First-principles data

Task: estimate the BEEF-vdW on rev-vdW-DF2 geometries result for an ordered monolayer of the alcohol C12H26O (R-OH → RO* + H*, R = dodecyl, H* on a surface anion) on bare monoclinic WO3(001) (3.69 molecules per nm², 2 per cell) (remark: not checked against measurements; protons moved, so the layer isn't quite the equation's product).
Answer: reaction energy per molecule (from the uncoated surface and the gas, negative if favourable) -1.59 eV

Task: estimate the DD-RSH-CAM result for a La dopant on a Pb site in Pb2ZrTiO6 (PZT 50/50) in R3m, No. 160 (substitutional site 3a, coordination number 9 with O ligands, mean bond length at the site 2.77 Å) (remark: a lower state may be missing; this method missed its lab check on levels).
Answer: zero phonon line (hole capture at charge 0) 3.28 eV, relaxation energy (hole capture at charge 0) 0.83 eV, mean phonon energy (hole capture at charge 0) 80 meV, lower bound on the Huang Rhys factor (hole capture at charge 0) 10.4, classical barrier to nonradiative capture (hole capture at charge 0) 1.80 eV and emission peak if radiative (hole capture at charge 0) 2.45 eV

Q: What does CCSD(T)//ωB97X-D3(BJ) give for the ligand redistribution TaF5(g) + Al(CH3)2Cl(g) → TaClF4(g) + Al(CH3)2F(g) (remark: not checked against measurements)?
A: The reaction enthalpy at 298 K is 6.2 kJ/mol.

Q: What does r2SCAN with HSE06 band edges give for substitutional Ti in silicon-I (growth conditions chosen to minimise the dopant's formation energy, chemical potentials of -1.66 eV (Ti) and 0 eV (Si) referenced to the elements) (remark: not checked against measurements)?
A: The formation energy with Fermi level at valence band top (charge +2) is 4.44 eV, the formation energy with Fermi level at valence band top (charge 0) is 3.76 eV, the formation energy with Fermi level at valence band top (charge -1) is 5.39 eV, the formation energy with Fermi level at valence band top (charge -2) is 6.89 eV and the formation energy with Fermi level in mid gap is 3.76 eV.

Q: What does r2SCAN+rVV10 give for R-stacked bilayer MoSe2 halfway between the AbA BcB and AbA CaC stackings (biaxial strain of +4%, stacking sequence read from the bottom up, capital letters denote anions) (remark: not checked against measurements)?
A: The energy relative to AbA BcB stacking is 18.08 meV per unit cell and the interlayer spacing between the facing atomic planes is 3.298 Å.

Task: estimate the DFT (PBEsol) result for polar orthorhombic (Pca21) HfO2 with uncompensated vacancies on 3.12% of the O sites ((111) film at -2% biaxial strain, Hf32O62 cell) (remark: not checked against measurements).
Answer: lattice constant a 5.178 Å, lattice constant b 4.976 Å and lattice constant c 4.989 Å

Q: What does DD-r2SCAN give for a complex of a N dopant on an O site and a N dopant on an O site in InGaZnO4 (IGZO) in P2/m, No. 10 (no cation disorder, lowest-energy defect geometry at each charge) (remark: the pair may not be bound; not checked against measurements)?
A: The transition level above valence band (-1/-2) is 3.04 eV, the pressure coefficient of the transition level's height above the valence band (-1/-2) is -8 meV/GPa and the pressure coefficient of the transition level's depth below the conduction band (-1/-2) is 31 meV/GPa.

Task: estimate the HSE06 (partly with r2SCAN force constants) + T-matrix and Boltzmann transport result for Sc on Hf's site in monoclinic HfO2 in P21/c (charge -1, no free-carrier scattering, 1e20 defects/cm³, averaged over directions) (remark: the same calculation in r2SCAN missed its lab check on dopants that give free carriers; the defect's scattering is probably a little low; the host's anharmonic force constants fit less well than usual).
Answer: lattice thermal conductivity at 300 K (free paths limited by boundaries to 20 nm) 5.07 W/(m K), lattice thermal conductivity at 300 K (free paths limited by boundaries to 100 nm) 7.85 W/(m K) and lattice thermal conductivity at 300 K (free paths limited by boundaries to 1000 nm) 10.9 W/(m K)

Q: What does r2SCAN+rVV10 give for a Ge atom (bonded to 2 Cl, and to O of the surface) of intact adsorbed GeCl2 on surface-hydroxylated (0001) α-Al2O3 (areal density of bridging OH = 15.3 nm⁻²) (adsorbate coverage of 0.73 per nm²)?
A: The shortest bond length Ge-Cl is 2.29 Å, the longest bond length Ge-Cl is 2.32 Å, the bond length Ge-O (to the surface) is 2.05 Å and the height above the adsorbate-free surface's top heavy atom is 2.1 Å.

Task: estimate the transition-state theory on r2SCAN+rVV10 result for the reaction O-H* + MoO2Cl2 → O-MoO2Cl* + HCl at a full inhibitor layer of bis(dimethylamino)dimethylsilane (bound by SiMe2(NMe2)2 + H* → SiC4H12N* + C2H7N; 2.0 per nm²) on β-Si3N4(0001) with 6.0 × 10¹⁴ cm⁻² OH and 6.0 × 10¹⁴ cm⁻² NH (at a gas pressure of 10 Pa, in a 1.50 nm² simulation cell) (remark: not checked against measurements; an unconfirmed saddle; the slab has a lower form; with estimated vibrations).
Answer: log10 of the net rate per site in s⁻¹, ignoring competing reactions (250 °C) -10.8, log10 of the net rate per site in s⁻¹, ignoring competing reactions (400 °C) -8.7 and log10 of the net rate per site in s⁻¹, ignoring competing reactions (550 °C) -7.4

Q: What does HSE06 + a hydrogenic model with r2SCAN's band mass give for O on As's site in zinc-blende InAs in F-43m (remark: spin-orbit coupling matters here, and is left out; this method missed its lab check)?
A: The transition level above valence band (+1/0) is 0.43 eV and the transition level below conduction band (+1/0) is 0.00 eV.

Task: estimate the r2SCAN + Boltzmann transport result for molybdenum (110) surface (bcc) with one chemisorbed or physisorbed silicon atom per cell (in-plane cell area 112 Å²) (remark: this method missed its lab check).
Answer: diffuseness 1 - p of electron scattering (share of drift momentum lost, 0 if specular) 0.350, added resistivity times thickness per surface of a thick film (averaged over current directions) 3.69 μΩ cm nm, added resistivity times thickness per surface of a thick film (current along [001]) 4.52 μΩ cm nm, added resistivity times thickness per surface of a thick film (current along [1-10]) 2.85 μΩ cm nm, diffuse-scattering cross-section per defect 27.4 Å² and rise in resistivity times thickness over the clean surface's, scaled to one defect per nm² 2.89 μΩ cm nm

Task: estimate the r2SCAN ΔSCF on r2SCAN+rVV10 geometries result for a C atom (bonded to H and 2 C, and to 2 Ir of the surface) of intact adsorbed RuCp2 on clean (111) surface of iridium (adsorbate coverage of 0.98 per nm²) (remark: not checked against measurements; partly dissociated, with a bond stretched by over 18%; at best metastable, as a reacted form is lower).
Answer: core-level C 1s binding-energy shift (relative to C bonded to H, 2 C and Ru in gaseous RuCp2, after adding the adsorbate-free surface's work function) -0.11 eV, initial-state part of the C 1s shift (relative to C bonded to H, 2 C and Ru in gaseous RuCp2, after adding the adsorbate-free surface's work function) 2.69 eV and final-state (screening) part of the C 1s shift (relative to C bonded to H, 2 C and Ru in gaseous RuCp2, after adding the adsorbate-free surface's work function) -2.80 eV

Q: What does r2SCAN+rVV10 give for antipolar orthorhombic (Pbca) HfO2 with Si on 12.5% of the cation sites, with the dopants filling adjacent cation planes in turn, normal to the polar phase's a axis (Hf28Si4O64 cell at its equilibrium lattice parameters) (remark: not checked against measurements)?
A: The shortest edge of the pseudocubic cell is 4.975 Å, the middle edge of the pseudocubic cell is 5.045 Å and the longest edge of the pseudocubic cell is 5.121 Å.

Task: estimate the rev-vdW-DF2//r2SCAN+rVV10 result for the reaction OH* + BuPO3H2 → O2P(OH)Bu* + H2O (BuPO3H2 = butylphosphonic acid) on methylated amorphous SiO2 as a model for SiOCH, with 2.8 Si–CH3 nm⁻² and 1.4 OH nm⁻² (surface cell area 1.45 nm²) (remark: r2SCAN+rVV10 missed its lab check on barriers; one patch of a glass that a learned potential made; the slab may have a lower form).
Answer: activation barrier (from the adsorbed state) 0.80 eV and transition-state energy (relative to the separated reactants) -0.39 eV

Task: estimate the B3LYP-D4/C-PCM result for the second transition state in the aqueous cleavage of the Si-F bond of Si(OH)2F-F by water (helped by HF) (3 further explicit waters, etchant at 1 mol/L, associative path; at this point: Si-F breaks and 4 H transfers).
Answer: Si-F distance (bond to the leaving group) 2.173 Å and magnitude of the imaginary frequency 209 cm-1